Computed values

crystal & system & theory & remark & result \\
\hline
reaction Ni(CH3CH(CH3)NCHCHNC(CH3)CH3)(iPr-dad)* → Ni(iPr-dad)* + CH3CH(CH3)NCHCHNC(CH3)CH3* on Ni/Si-terminated NiSi(111) & iPr-dad: 1,4-diisopropyl-1,4-diazabutadiene & harmonic transition-state theory on RPBE//rev-vdW-DF2 & close to its periodic image, so may depend on the cell's size; the barrier may be far too high, as the path may not begin at the reactant's lowest pose; no saddle was found on the path & log10 of the forward rate constant in s⁻¹ (200 °C) -3.7; log10 of the forward rate constant in s⁻¹ (300 °C) -1.2; log10 of the forward rate constant in s⁻¹ (400 °C) 0.6 \\
a-InGaZnO4 functionalized with OH at 6.9 groups/nm² & N atom (bonded to 2 C and Zr, and to Ga of the surface) of intact adsorbed Zr(NMe2)4, coverage 0.86 × 10¹⁴ cm⁻² & r2SCAN on r2SCAN+rVV10 geometries & one small patch, and a learned potential made the glass; the surface is metastable, as it has a lower form; at best metastable, as a reacted form is lower & Bader charge of N (ground state) -1.29 e; Bader charge of N (with the core hole, counting its charge) -1.21 e; adsorbate's gain of Bader electrons with the core hole (which overstates the charge transfer) 0.23 \\
indium gallium oxide (amorphous, 1 In per 5 Ga) & Ga atom (bonded to 6 O; 2.97 Å from the defect) at interstitial H (charge -1; as a hydroxyl; nearest metals Ga at 2.5 Å, In at 2.6 Å, Ga at 2.7 Å, Ga at 3.0 Å and Ga at 3.1 Å) & LAK on r2SCAN geometries & such values missed their lab check; a learned potential made the glass; metals trap two of the electrons, and in HSE06 such forms are almost never as stable as charge +1 & quadrupole coupling C_Q of ⁷¹Ga -9.2 MHz \\
Ir(111) with one fcc-bound O atom per four top-layer Ir atoms (2×2 periodicity) & N atom (in N2; bonded to N) of reacted N2O (split into N2 (on Ir) and O (on Ir)), coverage 0.98 × 10¹⁴ cm⁻² & PBEsol ΔSCF on r2SCAN+rVV10 geometries & not checked against measurements; other products may be lower & core-level N 1s binding-energy shift (relative to N bonded to N and O in gaseous N2O, after adding the adsorbate-free surface's work function) -7.66 eV \\
Sn on Hf's site in free-standing monolayer 1T-HfS2 & - & rev-vdW-DF2 & such values missed their lab check & transition level above valence band (-1/-2) 1.45 eV; transition level below conduction band (-1/-2) -0.23 eV; transition level relative to the vacuum level (-1/-2) -5.07 eV \\
BI2/Cu(111) & - & optB88-vdW//rev-vdW-DF2 & the same calculation in rev-vdW-DF2 missed its lab check; some starts fell apart, so it may be short-lived & formation energy (against HI(g), BH3(g) and H2(g)) -2.21 eV \\
Ti atom at an interstitial site inside a suspended 1T-PtSe2 monolayer & - & HSE & such sites, shapes and spins missed their lab check & net spin moment (charge +2) 0.0 μB; distance from the Ti atom to its nearest neighbour, Se (charge +2) 2.38 Å; Bader charge of the Ti atom (charge +2) 1.71 e; net spin moment (charge +1) 1 μB; distance from the Ti atom to its nearest neighbour, Pt (charge +1) 2.36 Å; Bader charge of the Ti atom (charge +1) 1.76 e \\
germanium dangling bond with two Ge neighbors and one O neighbor, near the interface between Ge(001) and SiO2 & at a depth of 0.6 Å in the Ge from interface 1 & HISS & one site in one model; shallow levels aren't counted & stable charge with the Fermi level at the VBM of Ge 1 e; stable charge with the Fermi level at the CBM of Ge -1 e \\
anatase TiO2 supercell of 8 formula units containing 1 substitutional Zn (Ti site) and 1 interstitial Zn & space group P1, lowest-energy configuration sampled, fully relaxed at zero pressure, a ≤ b in the parent anatase frame, single domain, strain held fixed, 0 K & r2SCAN+rVV10 with PBEsol's Born charges and ε∞ & this method missed its lab check; the cell is polar, so this may be a frozen ferroelectric's response & permittivity between fields of ±1 MV/cm (along b) 49.2; polarization induced by 1 MV/cm (along b, in the stiffer sense) 4.00 μC/cm²; energy density stored at 1 MV/cm (along b, in the stiffer sense) 1.97 J/cm³; polarization induced by 1 MV/cm (along b, in the softer sense) 4.54 μC/cm²; energy density stored at 1 MV/cm (along b, in the softer sense) 2.33 J/cm³ \\
anatase-phase TiO2 with 2 Er substituted for Ti and 1 O atom removed in a cell of 16 formula units & lowest arrangement found, stress-free, space group Pm, the ideal anatase cell's axes a ≤ b, single domain at 0 K and fixed strain & LDA & the same calculation in r2SCAN+rVV10 missed its lab check; the anatase cell is probably only metastable; a very soft mode makes the permittivity uncertain along one axis; functionals disagree on whether it's polar; the cell is polar, so this may be a frozen ferroelectric's response & lowest principal static permittivity 22.5; middle principal static permittivity 52.3; highest principal static permittivity 139 \\
reaction Mo((CH3)3CN)2Cl2(g) + CH3CH(CH3)OH(g) → Mo(s) + 2 CH3C(CH2)CH3(g) + CH3C(CH3)O(g) + H2(g) + N2(g) + 2 HCl(g) & - & CCSD(T) with measured sublimation enthalpies & - & reaction enthalpy at 298 K 2.07 eV \\
CNC(CH3)NC* → CNC(CH2)NC* + H* on Ru(0001) & - & rev-vdW-DF2 & - & C-H distance in the transition state (breaking bond) 1.53 Å; magnitude of the transition state's imaginary frequency (rigid slab) 969 cm-1; net Bader charge on the adsorbate in the transition state -1.27 e; zero-point correction to the forward barrier -0.14 eV \\